compound  symmetry  system  theory  remark  formation energy [eV]
CsMnCl3  R3m  neutral Cl vacancy (site 1 of 3), 30-atom cell, from the pure elements  PET-OMat-S (machine-learned potential)  -  3.25
ordered Ge₀.₅Si₂.₅N₄  R3̄m, #166  neutral H interstitial, pure-element reservoirs, 28-atom supercell  PBEsol  -  2.93
Mg3 S5 Se1 Zn3  P3m1, #156  neutral Se-on-S antisite (site 5 of 5), pure-element reservoirs, 36-atom supercell  PET-OMat-S (machine-learned potential)  -  0.20
GaAlAs2  Cm  neutral Al vacancy (site 1 of 3), 36-atom cell, from the pure elements  PBEsol  doubtful  3.71